First-principles data

With PBE+D3(BJ), we obtain for ReMoS2Te2 (P3m1) (-2% biaxial strain in the (0001) plane) a DOS within ~0.2 eV of EF of 0.395 states/eV per atom, a total energy per atom referenced to zero strain of 9.542 meV/atom and a mean biaxial stress (tension positive) of -3.742 GPa.